Task: estimate the r²SCAN result for La<sub>2</sub>Ru<sub>12</sub>Si<sub>7</sub> (space group P-6).
Answer: ΔH<sub>f</sub> -0.57 eV per atom

Q: What does r²SCAN give for Co<sub>2</sub>Ni<sub>5</sub>Rh<sub>5</sub> (space group C2/m)?
A: The ΔH<sub>f</sub> is 0.02 eV per atom.

Task: estimate the r²SCAN result for Fe<sub>5</sub>Zn<sub>3</sub> (space group Pmm2).
Answer: ΔH<sub>f</sub> 0.03 eV per atom

Task: estimate the r²SCAN result for AmGeO (space group R-3m).
Answer: ΔH<sub>f</sub> -2.02 eV per atom

Q: What does r²SCAN give for K2Na2Sm4Ta2O13 (space group C2/c)?
A: The ΔH<sub>f</sub> is -3.16 eV per atom.

Task: estimate the r²SCAN+U result for KCu2F5 (space group Imma).
Answer: ΔH<sub>f</sub> -2.17 eV per atom

Task: estimate the r²SCAN+U+rVV10 result for AuI<sub>6</sub>V (space group C2/m).
Answer: ΔH<sub>f</sub> -0.26 eV per atom

Q: What does r²SCAN give for AuNi<sub>2</sub>Pt (space group P4/mmm)?
A: The ΔH<sub>f</sub> is 0.00 eV per atom.

Q: What does r²SCAN+rVV10 give for AgBr<sub>6</sub>RbRu (space group C2)?
A: The ΔH<sub>f</sub> is -0.70 eV per atom.

Task: estimate the r²SCAN result for Ba2PdCrO6 (space group P-3m1).
Answer: ΔH<sub>f</sub> -2.12 eV per atom

Q: What does r²SCAN+U give for Ba<sub>2</sub>HfMoO<sub>6</sub> (space group I4/mmm)?
A: The ΔH<sub>f</sub> is -3.19 eV per atom.

Q: What does r²SCAN give for LaRhAgGa2 (space group P4/nmm)?
A: The ΔH<sub>f</sub> is -0.65 eV per atom.